Computed values

- tetragonal SeO2(100) with a hexagonal GaN(11-20) overlayer: r2SCAN+rVV10 separation work 0.69 J/m^2, shortest film–substrate distance 1.83 angstrom, interface dipole -0.12 eV
- rhombohedral Sb2Te3(0001) with a cubic Li2O(111) overlayer: r2SCAN+rVV10 separation work 0.29 J/m^2, shortest film–substrate distance 2.88 angstrom, interface dipole -0.53 eV